Calculated properties

According to r2SCAN meta-GGA, Zn2CuSc in F-43m, No. 216 has a formation enthalpy of -0.30 eV per atom.